r2SCAN meta-GGA run on Sc4CoNi2 (I4/mmm) finished: shear modulus = 48 GPa, modulus of elasticity = 122 GPa
r2SCAN meta-GGA run on GdNbRu2 (Fm-3m) finished: shear modulus = 57 GPa, modulus of elasticity = 155 GPa
r2SCAN+rVV10 run on ScGe3Te6 (P-1) finished: shear modulus = 14 GPa, modulus of elasticity = 35 GPa
r2SCAN+U run on alpha-potassium gadolinium tungstate finished: shear modulus = 45 GPa, modulus of elasticity = 117 GPa
r2SCAN+U+rVV10 run on Mn3(SeO3)4 (P21/c) finished: shear modulus = 21 GPa, modulus of elasticity = 54 GPa
r2SCAN meta-GGA run on CsCl-type TaW finished: shear modulus = 71 GPa, modulus of elasticity = 196 GPa
r2SCAN meta-GGA run on Li8TiS6 (P63cm) finished: shear modulus = 21 GPa, modulus of elasticity = 53 GPa
r2SCAN meta-GGA run on Sc2NiIn8 (P4/mmm) finished: shear modulus = 27 GPa, modulus of elasticity = 71 GPa
r2SCAN meta-GGA run on Na3GeTaSi3O12 (Ia-3) finished: shear modulus = 87 GPa, modulus of elasticity = 217 GPa
r2SCAN+rVV10 run on Zr5Sb3As (P63/mcm) finished: shear modulus = 61 GPa, modulus of elasticity = 157 GPa
r2SCAN meta-GGA run on LaZnAl (C2/m) finished: shear modulus = 40 GPa, modulus of elasticity = 97 GPa
r2SCAN+U run on Li3V2(HPO4)2(PO4)2 (P1) finished: shear modulus = 57 GPa, modulus of elasticity = 143 GPa